transition-state theory on r²SCAN+rVV10 predicts that the reaction HfCp2Cl2 → Hf(C5H5)2Cl* + Cl* (HfCp2Cl2 = dichlorobis(cyclopentadienyl)hafnium) at a full inhibitor layer of butanethiol (bound by BuSH → C4H9S* + ½ H2; 6.1 per nm²), less one molecule per cell, on clean Cu(111) (lateral cell area 1.48 nm², under 10 Pa of gas) (remark: not checked against measurements; a product has no bond to the surface, and might desorb; a surface atom is drawn up, over an unknown barrier; an unconfirmed saddle; its electronic state is in doubt; the inhibitors move aside, over an unknown barrier; with estimated vibrations) has a decadic logarithm of the reverse reaction rate constant, k in s⁻¹, at 250 °C of 4.7. PBE0-D3(BJ)//ωB97X-D3(BJ) gives the gas-phase dissociative ionization e⁻ + GaCl(OiPr) → Ga(OiPr)⁺ + Cl + 2 e⁻ (remark: not checked against measurements) a thermochemical threshold at 0 K of 10.90 eV.